Simulation summary

We ran scalar-relativistic ωB97M-V on a two-atom system of uncharged S and Mn in free space (ΔE = E_pair − ΣE_atom, lowest electronic state identified) (remark: not checked against measurements) and found that its interaction energy (0.5 Å apart) is 814.2 eV, its interaction energy (0.6 Å apart) is 475.8 eV, its interaction energy (0.7 Å apart) is 285.5 eV, its interaction energy (0.8 Å apart) is 166.7 eV, its interaction energy (0.9 Å apart) is 99.17 eV and its interaction energy (1 Å apart) is 61.37 eV.
When the 24 Zn atoms in amorphous phase of InGaZnO4 (270 K/ps quench) (quenched, defect-free, sample ID 1) is calculated with HSE06 on r²SCAN geometries (remark: such values missed their lab check; a learned potential made the glass), the mean size of the quadrupole coupling C_Q of ⁶⁷Zn (over all) is 24.7 MHz and the mean size of the quadrupole coupling C_Q of ⁶⁷Zn (over the 21 bonded to 4 O) is 23.4 MHz.
We ran ωB97M-V//ωB97X-D3(BJ) on gaseous GeH2(CO) (name: carbonyldihydridogermanium) and found that its C 2p share of the extra electron's orbital in the relaxed anion is 41 %, its O 2p share of the extra electron's orbital in the relaxed anion is 22 %, its Ge 4p share of the extra electron's orbital in the relaxed anion is 21 %, its C 2s share of the extra electron's orbital in the relaxed anion is 4 %, its share of the extra electron's orbital in the relaxed anion that lies outside the free atoms' occupied shells is 10 % and its root-mean-square radius of the extra electron's orbital in the relaxed anion is 2.0 Å.
We ran transition-state theory on r²SCAN+rVV10 on the reaction Hf(NMe2)4 → HfC8H24N4(H)* (in which the surface's O-H bond parts, with what it took from the surface in brackets; Hf(NMe2)4 = tetrakis(dimethylamido)hafnium) at a full inhibitor layer of 3-hexyne (bound by hexyne + H* → C6H11*; 2.5 per nm²) on a-HfO2 (6.7 OH/nm²) (10 Pa gas pressure, 1.19 nm² cell) (remark: not checked against measurements; one patch of a glass that a learned potential made; with estimated vibrations) and found that its log10 of the prefactor of the reaction from the adsorbed state in s⁻¹ (250 °C) is 10.4 and its log10 of the rate constant of the reaction from the adsorbed state in s⁻¹ (250 °C) is 1.4.
We ran HISS on an O dangling bond (backed by three Hf) near the interface of amorphous HfO2 on monolayer MoS2 (1.5 Å into the amorphous HfO2 from interface 2) (remark: one site in one model; a metastable level in HSE06; the same calculation in HSE06 missed its lab check) and found that its transition level above valence band of monolayer MoS2 (0/-1) is 0.40 eV.
When a C atom (bonded to H and 2 C, and to Ru of the surface; one of 4 alike) of intact adsorbed HfCp(NMe2)3 on bare RuAl(110) (coverage 1.00 per nm²) is calculated with RPBE ΔSCF on r²SCAN+rVV10 geometries (remark: not checked against measurements; partly dissociated, with a bond stretched by over 18%; at best metastable, as a reacted form is lower), the core-level C 1s binding-energy shift (relative to C bonded to H, 2 C and Hf in gaseous HfCp(NMe2)3, after adding the adsorbate-free surface's work function) is -1.37 eV.
We ran transition-state theory on rev-vdW-DF2//r²SCAN+rVV10 on the reaction O-H* + Hf(OiPr)4 → O-Hf(OiPr)3* + iPrOH (Hf(OiPr)4 = tetraisopropoxohafnium) at a full inhibitor layer of bis(dimethylamino)dimethylsilane (bound by SiMe2(NMe2)2 + H* → SiC4H12N* + C2H7N; 2.1 per nm²), less one molecule per cell, on a-SiO2 (4.1 OH/nm²) (10 Pa gas pressure, 1.45 nm² cell) (remark: not checked against measurements; an unconfirmed saddle; crowded by its periodic images; one patch of a glass that a learned potential made; the reference layer relaxed to a lower form; the separated products may be too high; the slab has a lower form; with estimated vibrations) and found that its log10 of the net rate per site in s⁻¹, ignoring competing reactions (150 °C) is 3.9, its log10 of the net rate per site in s⁻¹, ignoring competing reactions (250 °C) is 2.6 and its log10 of the net rate per site in s⁻¹, ignoring competing reactions (350 °C) is 1.5.
We ran transition-state theory on r²SCAN+rVV10 on the reaction Ge2H6(g) → GeH3* + GeH3* (dissociative adsorption) at neighbouring atoms of two dimers in one row (bare Si and bare Si) on otherwise H-saturated Si(001)(2×1) (periodic surface cell, 2.36 nm²) (remark: this method missed its lab check on barriers; a lower path may exist) and found that its log10 of the rate constant of crossing the barrier in s⁻¹ (from the adsorbed state, 800 °C) is 9.5 and its log10 of the rate constant of crossing the barrier in s⁻¹ (from the adsorbed state, 1000 °C) is 9.8.
We ran r2SCAN meta-GGA on Al substituting for Cu at the coincidence interface of Al-terminated θ-CuAl2(001) with Ti(0001) (most stable site, one antisite atom per 1.08 nm², matched at 3:15 surface cells, rotated by 15°, Ti strained by 0.1% and -3.6%) (remark: an idealized interface, with no sites tried inside the Ti; the partner has distorted; the host has moments that may be an artifact; the interface was relaxed in a higher electronic state) and found that its shortest Al-Al distance from the antisite atom is 2.60 Å, its shortest Al-Ti distance from the antisite atom is 2.63 Å, its shortest Al-Cu distance from the antisite atom is 2.75 Å, its Hirshfeld magnetic moment of the Al antisite atom is 0.00 μB and its Voronoi volume of the Al antisite atom is 16.4 Å³.
We ran rev-vdW-DF2 on the reaction Ru(EtCp)2* → Ru(cyclo[C(CH2CH3)CCHCHCH])(EtCp)* + H* on Ru(10-15) (remark: the barrier may be too low, as DFT didn't follow the whole path) and found that its C-H distance in the transition state (breaking bond) is 1.42 Å, its magnitude of the transition state's imaginary frequency (rigid slab) is 440 cm-1, its net Bader charge on the adsorbate in the transition state is -0.26 e and its zero-point correction to the forward barrier is -0.04 eV.
When the exchange reaction AlF3(g) + BH3(g) → AlHF2(g) + BH2F(g) is calculated with collision-limit rate theory on ωB97M-V//ωB97X-D3(BJ) (remark: not checked against measurements; no saddle was found, and the real rate may be far lower), the log10 of an upper bound on the reaction probability per collision (100 °C, high-pressure limit) is -0.9, the log10 of an upper bound on the reaction probability per collision (200 °C, high-pressure limit) is -0.6, the log10 of an upper bound on the reaction probability per collision (300 °C, high-pressure limit) is -0.4 and the log10 of an upper bound on the reaction probability per collision (400 °C, high-pressure limit) is -0.3.
We ran r2SCAN meta-GGA on an interstitial N2 molecule in amorphous In-Ga-Zn oxide (In:Ga:Zn = 3:1:1) (charge 0, as an N2 molecule, with N bonded to In at 2.62 Å, and N bonded to no metal) (remark: a learned potential made the glass) and found that its N-N bond length is 1.096 Å, its highest harmonic wavenumber of the defect's atoms, with the host held is 2363 cm-1 and its mean Bader charge of that N is -0.05 e.